{"formula": "Er2CdS4 spinel", "case": "with r2SCAN cell and atomic positions", "xc": "CAM-B3LYP", "remark": "4f levels left out", "calculated energy gap [eV]": 4.82, "observed": "optical gap = 1.8 eV (spinel, approximate, optical absorption)"}